DFT results

## Zr3N2 in R-3m
DFT-r2SCAN results
calculated band gap: 0.00 eV

## SrAs2 in P21/c
r2SCAN+rVV10 results
average Bader charge of Sr: 1.45 e
average Bader charge of As: -0.73 e

## IrPd4Al5 in No. 123
DFT-r2SCAN results
colour parameter L*: 73
CIELAB red-green coordinate a*: 12
CIELAB b*: 21
CIE 1976 a,b chroma: 25

## K2AuH5 in I4mm
DFT-r2SCAN results
in-plane (ab) electron effective mass: 0.66 m0
effective electron mass in the c direction: 1.1 m0

## Na2PdTeO6 in No. 163
DFT-r2SCAN results
average Bader charge of Na: 0.89 e
average Bader charge of Pd: 1.48 e
average Bader charge of Te: 3.36 e
average Bader charge of O: -1.10 e

## Hf2NbMo3 in No. 166
DFT-r2SCAN results
distance between nearest molybdenum atoms: 2.68 Å
shortest Nb–Mo bond length: 2.71 Å
shortest Hf–Nb bond length: 3.14 Å

## Rb2KVF6 in No. 12
r2SCAN+U results
magnetic moment: 0.20 μ_B/atom

## La3Y2Bi3 in No. 193
r2SCAN+rVV10 results
stiffness matrix element C11: 101 GPa
stiffness matrix element C12: 45.3 GPa
stiffness matrix element C13: 19.5 GPa
stiffness matrix element C33: 111 GPa
stiffness matrix element C44: 23.0 GPa